{"compound": "amorphous In-Ga oxide (In:Ga = 1:2)", "system": "Ga atom (bonded to 5 O; 3.72 Å from the defect) at an O vacancy holding one H (charge -1; as H on metal; the missing O was bonded to 2 In and 1 Ga; nearest metals Ga at 1.5 Å, In at 2.0 Å, In at 2.4 Å, Ga at 3.0 Å and Ga at 3.4 Å)", "method": "DFT (r2SCAN)", "remark": "not checked against measurements; a learned potential made the glass; metals trap two of the electrons, and in HSE06 such forms are almost never as stable as charge +1; without the cell's charged background, about 0.2 eV higher per unit of positive charge; with the core hole its sign may differ", "initial-state Ga 1s binding-energy shift (relative to its element's mean in the defect-free film) [eV]": -0.23, "initial-state Ga 1s binding-energy shift (relative to the same atom without the defect) [eV]": -0.24}
{"compound": "free-standing (111) slab of polar orthorhombic (Pca21) Hf₀.₅Zr₀.₅O₂ with 4 cation layers", "system": "adsorbed OH⁻/H⁺ pairs at 1 per 45 Å² (anion on the positive face, cation on the negative), alternately stacked Hf and Zr planes, polar direction parallel to c", "method": "r²SCAN+rVV10", "remark": "not checked against measurements; sensitive to the arrangement of H; the k-mesh can miss a band edge", "electron affinity (from the bulk band edge, polarization's positive face) [eV]": 2.42, "electron affinity (from the bulk band edge, polarization's negative face) [eV]": 1.96}
{"compound": "SiFClI⁻ formation by electron attachment to gas-phase SiFCl₂I with loss of a neutral chlorine atom", "method": "PBE0-D3(BJ)//ωB97X-D3(BJ)", "remark": "not checked against measurements", "thermochemical threshold energy at 0 K [eV]": 1.69}
{"compound": "reaction Ru(CH3)Cp(CO)2(g) + 7 O2(g) → Ru(s) + 8 CO2(g) + 4 H2(g)", "method": "RPBE//rev-vdW-DF2", "remark": "this method missed its lab check, putting depositions too far uphill", "electronic reaction energy [eV]": -28.14, "reaction free energy with each gas at 1 bar (200 °C) [eV]": -30.54, "reaction free energy with each gas at 1 bar (300 °C) [eV]": -30.94, "reaction free energy with each gas at 1 bar (400 °C) [eV]": -31.35}
{"compound": "reaction Ni(CH3N(CH3)CH2C(CH3)O)* → Ni* + CH3N(CH3)CH2C(CH3)O* on Ni-terminated δ-Ni2Si(100) (axes b < a < c)", "method": "harmonic transition-state theory on optB88-vdW//rev-vdW-DF2", "remark": "the same calculation in rev-vdW-DF2 missed its lab check on barriers; no saddle, as the path falls straight to the products", "log10 of the forward rate constant in s⁻¹ (200 °C)": 8.8, "log10 of the forward rate constant in s⁻¹ (300 °C)": 9.5, "log10 of the forward rate constant in s⁻¹ (400 °C)": 9.9, "log10 of the backward rate constant in s⁻¹ (300 °C, per site at unit coverages)": 10.2}
{"compound": "Lu-doped m-HfO₂ (P21/c), 6.25 cat% Lu, with 1.56% compensating O vacancies", "system": "polar-phase (001) in-plane lattice, ε_∥ = 0%, this phase in its lowest-energy epitaxial orientation, single quasirandom Hf₃₀Lu₂O₆₃ supercell", "method": "DFT (LDA)", "remark": "not checked against measurements", "shortest edge of the pseudocubic cell [Å]": 4.987, "middle edge of the pseudocubic cell [Å]": 5.188, "longest edge of the pseudocubic cell [Å]": 5.226}
{"compound": "aminated monoclinic HfO₂(001) (bridging NH₂: 3.8 nm⁻², bridging OH: 3.8 nm⁻²)", "system": "C atom (in C3H9Si; bonded to 3 H and Si; one of 3 alike) of the adsorbed product of the step N-H* + SiMe3(NMe2) → N-SiMe3* + HNMe2, adsorbed at a surface density of 0.95 × 10¹⁴ per cm²", "method": "PBEsol ΔSCF on r²SCAN+rVV10 geometries", "remark": "its lab check passed, but had no case like this; the surface is metastable, as it has a lower form; the product may have lower forms", "core-level C 1s binding energy (from the vacuum level of the adsorbate-free surface, calibrated to one measured line) [eV]": 288.50}
{"compound": "gas-phase ion-pair formation e⁻ + AlMe(OEt) → AlMe⁺ + OEt⁻ + e⁻", "method": "PBE0-D3(BJ)//ωB97X-D3(BJ)", "remark": "not checked against measurements", "thermochemical threshold energy at 0 K [eV]": 9.47}